First-principles data

crystal	symmetry	case	theory	remark	result
La2Ir3ZnGe4	C222	neutral Ir vacancy (5-fold site), 30-atom cell	vdW-DF-C09	-	electronic DOS in a window of about ±0.4 eV centered on the Fermi energy 0.543 states/eV per atom
ZrSnO3	R-3	2D sheet, 3 layers	rVV10	-	electron affinity χ 2.77 eV
Ti5Ge	Cmmm	(010) facet, 6.4 Å film	OFR2	-	electronic DOS in a window of about ±0.2 eV centered on the Fermi energy 2.023 states/eV per atom
Y3MnAl3Ge2	P-62m	(10-10) surface, 6.0 Å film	PET-OMat-S (machine-learned potential)	not the ground state	E_surf 1.19 J m⁻²
Sn2TaS3Se3	P3m1	point defect Br_Se (site 1 of 3), 8.33% Br	OFR2	-	electronic DOS in a window of about ±0.4 eV centered on the Fermi energy 0.342 states/eV per atom
NbTiCAs	P-6m2	(11-20) facet, 8.1 Å film	r²SCAN	-	electronic DOS in a window of about ±0.2 eV centered on the Fermi energy 0.437 states/eV per atom
CoHfSi	I4/mmm	(100) facet, 9.2 Å film	LDA	-	calculated E_g 0.00 eV
D019 Ir3W	-	point defect Pt_Ir, 1 in 18	r²SCAN	-	unit-cell edge length a 5.512 Å; c lattice constant 4.406 Å; ⟨d⟩ from the doped site to its 12 NNs 2.751 Å; ΔV/V (per-atom volumes) 0.304 %
Mg2Cd3S5	Imm2	(100) surface, 8.1 Å film	HISS+SOC	-	electron affinity χ 3.48 eV
AlSc2YC	P4/mmm	point defect Y_Al⁰, 30-atom cell	GGA-PBEsol	-	electronic DOS in a window of about ±0.4 eV centered on the Fermi energy 0.612 states/eV per atom
In7P6As	Imm2	point defect Ge_In (site 3 of 4), 1 in 14	HSE	doubtful	substitution energy 1.54 eV
Ti2NbVO8	Imm2	(010) surface, 9.8 Å film	HSE	-	valence band maximum below the vacuum level 6.25 eV
ZrGa2Al3	C2/c	-	PET-MAD-S 1.6 (machine-learned potential)	-	isotropic shear modulus μ (Hill approximation) 26.51 GPa; Hill Young's modulus E_H 72.51 GPa; VRH Poisson's ratio 0.367; polycrystalline longitudinal sound velocity 4.992 km/s; S-wave velocity of the polycrystalline material 2.285 km/s; elastic Debye temperature θ_D 298.3 K
ZrIn3Y3Te8	R-3m	-	PET-MAD-S 1.6 (machine-learned potential)	-	elastic stiffness c44 22.79 GPa; VRH Poisson's ratio 0.212
La4RhGa3	Pmm2	neutral Rh vacancy, 32-atom cell, from the pure elements	r²SCAN	-	defect formation energy 1.94 eV
Ni8Ti	I4/mmm	(100) facet, 14.9 Å film	CHGNet 0.3.0 (machine-learned potential)	-	E_surf 1.77 J m⁻²